- non-crystalline InGaZnO<sub>4</sub> formed by cooling at 3 kelvin per picosecond, O atom (bonded to 2 In and 1 Ga; 3.50 Å from the defect) at an O vacancy (charge +2; the missing O was bonded to 3 In; nearest metals In at 2.3 Å, In at 2.6 Å, In at 2.7 Å, Ga at 2.8 Å and Ga at 3.1 Å): DFT-r2SCAN (remark: not checked against measurements; a learned potential made the glass; without the cell's charged background, about 0.2 eV higher per unit of positive charge; with the core hole its sign may differ) initial-state O 1s binding-energy shift (relative to its element's mean in the defect-free film) 0.19 eV, initial-state O 1s binding-energy shift (relative to the same atom without the defect) 0.39 eV